* PdAu2In2 [P-3m1]: HSE03 density of states N(E) averaged over approximately EF ± 0.2 eV 0.327 states/eV per atom
* Ti7Ni [I4/mmm]: BEEF-vdW density of states N(E) averaged over approximately EF ± 0.2 eV 1.777 states/eV per atom